Within TASK on r²SCAN geometries, Ge (Fd-3m) doped with 0.463 at.% substitutional In (2.0×10²⁰ cm⁻³) (periodic dopants in the neutral charge state, undoped r2SCAN lattice vectors, spin-orbit effects omitted, bottom of the conduction band taken at L) (remark: not checked against measurements) is found to have a cell volume times rms matrix element of the dopant potential between valence states separated by 0.37 Å⁻¹ and lying 0.16 eV from the band edge of 130 eV Å³.
Within TASK on r²SCAN geometries, Ge (Fd-3m) doped with 1.56 at.% substitutional B (6.8×10²⁰ cm⁻³) (periodic dopants in the neutral charge state, undoped r2SCAN lattice vectors, spin-orbit effects omitted, bottom of the conduction band taken at L) (remark: not checked against measurements) is found to have a cell volume times rms matrix element of the dopant potential between valence states separated by 0.55 Å⁻¹ and lying 0.38 eV from the band edge of 42 eV Å³.
Within TASK on r²SCAN geometries, Ge (Fd-3m) doped with 0.781 at.% substitutional Ga (3.4×10²⁰ cm⁻³) (periodic dopants in the neutral charge state, undoped r2SCAN lattice vectors, spin-orbit effects omitted, bottom of the conduction band taken at L) (remark: not checked against measurements) is found to have a cell volume times rms matrix element of the dopant potential between valence states separated by 0.48 Å⁻¹ and lying 0.28 eV from the band edge of 50 eV Å³.
heavily doped GaAs (F-43m) with 3.12% substitution of Ga by Be ([Be] = 6.9×10²⁰ cm⁻³) (periodic charge-neutral doping, pristine r2SCAN lattice constants, SOC not included) was studied in LAK on r²SCAN geometries (remark: not checked against measurements), where its cell volume times rms matrix element of the dopant potential between valence states separated by 0.55 Å⁻¹ and lying 0.27 eV from the band edge equals 21 eV Å³.
GaAs (F-43m) with Zn on 3.7% of the Ga sites (8.1×10²⁰ cm⁻³) (periodic array of neutral dopants, at the undoped r2SCAN lattice, no spin-orbit coupling) was studied in r2SCAN meta-GGA (remark: not checked against measurements), where its cell volume times rms matrix element of the dopant potential between valence states separated by 0.64 Å⁻¹ and lying 0.34 eV from the band edge equals 34 eV Å³.
Within r2SCAN meta-GGA, crystalline germanium (Fd-3m) doped to 1.4×10²¹ cm⁻³ with substitutional thallium (3.12 atomic percent) (periodic dopants in the neutral charge state, undoped r2SCAN lattice vectors, spin-orbit effects omitted, bottom of the conduction band taken at L) (remark: not checked against measurements) is found to have a cell volume times rms matrix element of the dopant potential between valence states separated by 0.78 Å⁻¹ and lying 0.40 eV from the band edge of 140 eV Å³.
Within LAK on r²SCAN geometries, heavily doped GaAs (F-43m) with 3.7% substitution of As by C ([C] = 8.1×10²⁰ cm⁻³) (periodic charge-neutral doping, pristine r2SCAN lattice constants, SOC not included) (remark: not checked against measurements) is found to have a cell volume times rms matrix element of the dopant potential between valence states separated by 0.64 Å⁻¹ and lying 0.34 eV from the band edge of 11 eV Å³.
Within TASK on r²SCAN geometries, Si₃Ge (space group P-4m2) in which Ga replaces 2.08% of the Ge atoms (2.5×10²⁰ cm⁻³) (ordered alloy, periodic dopants in charge state q = 0, undoped lattice parameters from r2SCAN, w/o SOC) (remark: not checked against measurements) is found to have a cell volume times rms matrix element of the dopant potential between valence states separated by 0.40 Å⁻¹ and lying 0.08 eV from the band edge of 220 eV Å³.
Ge-doped GaAs (F-43m, 6.25% of As sites substituted, 1.4×10²¹ cm⁻³) (periodic charge-neutral doping, pristine r2SCAN lattice constants, SOC not included) was studied in LAK on r²SCAN geometries (remark: not checked against measurements), where its cell volume times rms matrix element of the dopant potential between valence states separated by 0.78 Å⁻¹ and lying 0.29 eV from the band edge equals 110 eV Å³.
Within LAK on r²SCAN geometries, crystalline silicon (Fd-3m) doped to 1.5×10²¹ cm⁻³ with substitutional aluminum (3.12 atomic percent) (periodic charge-neutral doping, pristine r2SCAN lattice constants, SOC not included) (remark: not checked against measurements) is found to have a cell volume times rms matrix element of the dopant potential between valence states separated by 0.82 Å⁻¹ and lying 0.32 eV from the band edge of 110 eV Å³.
Within r2SCAN meta-GGA, heavily aluminum-doped 4H-SiC (P6_3mc) with 0.781% silicon-site substitution (3.8×10²⁰ cm⁻³) (charge-neutral periodic doping, hexagonal site bonded to 4 carbon atoms, cell fixed to the undoped r2SCAN lattice, dopant site symmetry 3m, no spin-orbit interaction) (remark: not checked against measurements; another form is close in energy, and other methods may prefer it) is found to have a cell volume times rms matrix element of the dopant potential between valence states separated by 0.31 Å⁻¹ and lying 0.06 eV from the band edge of 85 eV Å³.
B-substituted 4H-SiC (P63mc, 6.25% of Si atoms replaced, dopant density 3.0×10²¹ cm⁻³) (charge-neutral periodic doping, hexagonal site bonded to 4 carbon atoms, cell fixed to the undoped r2SCAN lattice, dopant site symmetry 3m, no spin-orbit interaction) was studied in LAK on r²SCAN geometries (remark: not checked against measurements; another form is close in energy, and other methods may prefer it), where its cell volume times rms matrix element of the dopant potential between valence states separated by 1.18 Å⁻¹ and lying 0.60 eV from the band edge equals 37 eV Å³.
Cd-doped GaAs (F-43m, 6.25% of Ga sites substituted, 1.4×10²¹ cm⁻³) (periodic charge-neutral doping, pristine r2SCAN lattice constants, SOC not included) was studied in TASK on r²SCAN geometries (remark: not checked against measurements), where its cell volume times rms matrix element of the dopant potential between valence states separated by 0.78 Å⁻¹ and lying 0.29 eV from the band edge equals 100 eV Å³.